Computed values

The reaction O-H* + LaCp3 → O-La(C5H5)2* + CpH (LaCp3 = tris(cyclopentadienyl)lanthanum) on amorphous HfO2 with 6.7 OH per nm² (1.19 nm² cell) was studied in HSE06-D3(BJ)//r²SCAN+rVV10 (remark: r2SCAN+rVV10 missed its lab check on barriers; one patch of a glass that a learned potential made), where its activation barrier (from the adsorbed state) equals 0.51 eV and its transition-state energy (relative to the separated reactants) equals -1.34 eV.
Within transition-state theory on optB88-vdW//r²SCAN+rVV10, the reaction [C4H9S]* + RuCpEt(CO)2 → [C4H9S]Ru(C5H5)Et(CO)* + CO (RuCpEt(CO)2 = dicarbonyl(cyclopentadienyl)(ethyl)ruthenium) at a full inhibitor layer of butanethiol (bound by BuSH → C4H9S* + ½ H2; 5.6 per nm²), less one molecule per cell, on clean TiN(100) surface (cell footprint 1.78 nm², gas pressure set to 10 Pa) (remark: not checked against measurements; a higher saddle may lie on the way; from a constrained structure, not a true saddle; its electronic state is in doubt; the reference layer relaxed to a lower form; with estimated vibrations) is found to have a Arrhenius activation energy of the reaction from the adsorbed state (250 °C) of 3.19 eV and a log10 of the rate constant of the reaction from the adsorbed state in s⁻¹ (250 °C) of -18.8.
Within r²SCAN+rVV10, the reaction MoCl5 → MoCl4* + Cl* at a full inhibitor layer of butanethiol (bound by BuSH → C4H9S* + ½ H2; 5.3 per nm²), less one molecule per cell, on tungsten (110) surface with an ordered (2×1) oxygen adlayer in three-fold hollows at half-monolayer coverage (lateral cell area: 1.70 nm²) (remark: not checked against measurements; an unconfirmed saddle; the adsorbed precursor is ionized, so this holds only at about one per cell; the reference layer relaxed to a lower form) is found to have an activation barrier (from the adsorbed state) of 0.74 eV.
Within transition-state theory on rev-vdW-DF2//r²SCAN+rVV10, H2 adsorbed on methylated amorphous SiO2 (a model of SiOCH), with 2.8 Si-CH3 and 1.4 OH per nm², carrying the product of O-H* + WCl5 → O-WCl4* + HCl (1.45 nm² cell, gas at 10 Pa) (remark: not checked against measurements; one patch of a glass that a learned potential made; the reference surface relaxed to a lower form; the slab may have a lower form) is found to have a log10 of the equilibrium fractional coverage by the intact molecule, ignoring reactions (250 °C) of -6.9.
Within transition-state theory on optB88-vdW//r²SCAN+rVV10, tricarbonyl(trimethylenemethane)ruthenium adsorbed on a full inhibitor layer of p-toluidine (bound by toluidine → C7H8N* + ½ H2; 4.0 per nm²) on clean (111) facet of Cu (cell footprint 1.48 nm², gas pressure set to 10 Pa) (remark: not checked against measurements; with estimated vibrations) is found to have a log10 of the equilibrium fractional coverage by the intact molecule, ignoring reactions (250 °C) of -9.1.
Within optB88-vdW//r²SCAN+rVV10, the reaction Hf(NMe2)4 → C8H23HfN4* + H* (by C-H scission; Hf(NMe2)4 = tetrakis(dimethylamido)hafnium) at a full inhibitor layer of benzenethiol (bound by PhSH → C6H5S* + ½ H2; 1.9 per nm²), less one molecule per cell, on bare Ru(0001) (1.57 nm² cell) (remark: not checked against measurements) is found to have a transition-state energy (relative to the separated reactants) of -1.75 eV, an activation barrier (from the adsorbed state) of 0.47 eV, a shift of the transition-state energy by the inhibitor (inhibited less uninhibited surface, each at its best site) of 0.97 eV and a reaction energy (from the separated reactants to the adsorbed products) of -2.36 eV.